Calculated properties

1. MoOF(ads) on N-precovered Mo(110) with an N areal density of 7.1 × 10^14 cm⁻², 1.12 nm² cell: rev-vdW-DF2 (remark: the layer rearranges into a higher form than its reference, and a lower one may exist) Bader charge on the adsorbate (net) -0.49 e, work function shift upon adsorption 0.30 eV, maximum harmonic vibrational wavenumber of the adsorbate 626 cm^-1
2. amorphous InGaZnO4 generated with a cooling rate of 270 K/ps, In atom (bonded to 5 O; to 6 O without the defect; 2.53 Å from the defect) at an O vacancy holding two H (charge 0; as two H on metals; the missing O was bonded to 2 In and 2 Ga; nearest metals Ga at 1.8 Å, In at 2.1 Å, Ga at 2.4 Å, In at 2.5 Å and In at 3.6 Å): r2SCAN (remark: such values missed their lab check, which had only other elements; a learned potential made the glass) ¹¹⁵In quadrupolar coupling constant C_Q -167 MHz, quadrupolar asymmetry parameter η_Q 0.24
3. aluminum–silicon co-doped tetragonal HfO2 (P42/nmc), on 12.5% and 6.25% of cation sites respectively, with 3.12% of O sites vacant as compensation, stress-free, one quasi-random Hf26Al4Si2O62 cell: r2SCAN+rVV10 (remark: the tetragonal cell is distorted, and is tetragonal only on average) theoretical density 9.290 g/cc, effective frequency of the polar lattice vibrations 267 cm^-1
4. an isolated pair of neutral C and Br atoms, lowest electronic state found, classical scattering by the repulsive part of the potential, by centre-of-mass energy: scalar-relativistic LDA (remark: not checked against measurements) diffusion cross section at 100 eV 2.43 Å², diffusion cross section at 300 eV 1.35 Å², diffusion cross section at 1000 eV 0.609 Å², diffusion cross section at 3000 eV 0.258 Å²